According to HSE06 hybrid DFT, In2AlPAs2 in No. 6 (uniaxially strained by +1% along [001]) has a calculated smallest direct gap of 1.016 eV. At the DFT (PBEsol) level, Cu2NiMoO6 in No. 146 (in the unit cell of Mn2NiMoO6) shows a density of states within about 0.2 eV of the Fermi level of 0.571 states/eV per atom and a spin polarisation near the Fermi level of -15.71 %. At the OFR2 level, FeNi2Se4 in C2/m (spins up-up-down) shows a density of states within about 0.4 eV of the Fermi level of 0.706 states/eV per atom, a spin polarisation near the Fermi level of -5.30 % and a largest spin moment on one atom of 1.289 μB. At the MACE-MPA-0 (machine-learned potential) level, Ga4SnSb2Te in Fmm2 (+1.6% biaxial strain in the (001) plane) shows a volume of 30.6 Å³ per atom. According to HSE06 hybrid DFT, stannite Cu2HgSnSe4 (-2% biaxial strain parallel to (001)) has a calculated band gap of 0.32 eV. In experiments on unstrained Cu2HgSnSe4 (tetragonal, I-42m), the band gap is 0.17 eV. At the DFT-LDA level, RbTiBr3 in No. 194 (-2.4% (11-20) biaxial strain, out-of-plane dimension fixed) shows a net moment of 0.23 μB per atom. According to DFT (PBEsol), Pd3Au2Sn3 in No. 166 has a volume of 18.2 Å³ per atom. According to DFT (PBEsol), Mo2Ag2NiAl3 in No. 99 has a net moment of 0.12 μB per atom.